DFT results

[r2SCAN] cubic Au [Fm-3m], W on Au's site at the coherent twin boundary on (111): Bader charge of W (on the site nearest the fault plane) = 1.18 e, distance from W to its nearest atom (on the site nearest the fault plane) = 2.872 Å, Bader charge of W (far from the fault) = 1.18 e, distance from W to its nearest atom (far from the fault) = 2.863 Å, relaxation volume (far from the fault) = -1.5 Å³
[r2SCAN] hexagonal Ta5N6 [P6_3/mcm], W substituting for Ta (W_Ta), most favorable crystallographically distinct site: Bader charge of W = 1.58 e, magnetic moment of W = 0 μB, relaxation volume = 0.3 Å³, shortest W-N distance = 2.18 Å, shortest W-Ta distance = 2.77 Å
[r²SCAN on r²SCAN+rVV10 geometries] bare (-111) surface of monoclinic ZrO2, W atom (in F4W; bonded to 4 F, and to 2 O of the surface) of the adsorbed product of the step WF5* → WF4* + F* (earlier: WF6 dissociates at its bond to F), coverage 0.75 × 10¹⁴ cm⁻² (remark: the product may have lower forms; less sure, as electrons probably drifted into a level that the hole pulls down): Bader charge of W (with the core hole, counting its charge) = 3.03 e, adsorbate's gain of Bader electrons with the core hole (which overstates the charge transfer) = 0.74
[r2SCAN] orthorhombic Ni2Si [Pnma], added W atom, in a Ni site, the original Ni pushed off it: Bader charge of W = 0.58 e, magnetic moment of W = 0 μB, relaxation volume = 25.1 Å³, shortest W-Si distance = 2.44 Å, shortest W-Ni distance = 2.62 Å